Calculated properties

formula, space group, theory, formation energy [eV/atom]
copper titanium phosphide (CuTiP2), P4/nmm, MACE-MPA-0 (machine-learned potential), -0.63
Zr4Ni4AlGaSb2, I-4, GAM, -0.31
Sn6STe5, P-3m1, DFT-r2SCAN, -0.28
W2Au3Zn intermetallic, P4/mmm, DFT (LDA), 0.21